At the RPBE level, diffusion of In within the plane of the Σ3 (111)/[1-10] symmetric tilt GB of FCC Cu (remark: the same calculation in r2SCAN missed its lab check) shows an In–V pair migration energy along [1-10] (Cu sites) of 0.69 eV and an In–V pair migration energy along [11-2] (Cu sites) of 0.69 eV.